DFT results

Experimentally, SrMoO4 (I41/a) has a shear modulus of 33 GPa and a Young's modulus of 87 GPa. When SrMoO4 [I4_1/amd] is calculated with HSE06 hybrid DFT, the calculated direct gap Eg,dir is 5.551 eV, the Voigt–Reuss–Hill shear modulus is 23.34 GPa, the Hill-averaged Young's modulus is 62.35 GPa, the c11 is 120.4 GPa, the c12 is 20.18 GPa and the c13 is 37.47 GPa.

When Ca4Sn2S3O5 [Pm] (biaxially strained by +0.5% in the (001) plane) is calculated with PBE0-1/3, the calculated direct gap Eg,dir is 3.189 eV.

We ran DD-RSH-CAM on Li6UO6 [R-3m] (+2% strain applied along the [1-100] axis) and found that its calculated direct gap Eg,dir is 6.554 eV.

When urea phase IV (CH4N2O) (at 2 gigapascals) is calculated with rVV10 (remark: doubtful), the calculated direct gap Eg,dir is 5.337 eV.